Formula	System	Theory	Remark	Removal energy of the most easily removed site found, with surface species providing any ligands [eV]
partially Cl-substituted Si(100)-(2×1) with one OH and one H per dimer and all OH on the same side of the row, 0.8 OH nm⁻² exchanged for Cl	removal of one surface atom as SiCl(g), surface unit cell of 1.18 nm²	HSE06//r2SCAN+rVV10	not checked against measurements; an upper bound	6.07
Si0.5Ge0.5(100), with OH on each dimer's Si and H on its Ge, on alternate sides of the row, after replacing 0.8 OH per nm² by Cl	removal of one surface atom as GeCl(g), surface unit cell of 1.23 nm²	HSE06//r2SCAN+rVV10	not checked against measurements; an upper bound; one random arrangement of the alloy	5.14